First-principles data

Calculations on cubic perovskite strontium hafnium sulfide with HSE06 yield a theoretical least direct gap of 1.99 eV.

Calculations on 5 um of 2H-AlN at a doping level of 3E16/cm3 with GGA-PBEsol yield an energy above the binaries of 0.0 meV per atom.

Calculations on diamond (111) terminated with 2/3 F and 1/3 H with GGA-PBEsol yield a grafting energy of 0.693 eV per site.

Calculations on Sc2Pd2Pb (201) [P4/mbm] with PET-MAD yield an adsorption energy of whole N2 by a learned potential, which relaxed the structures of -0.51 eV.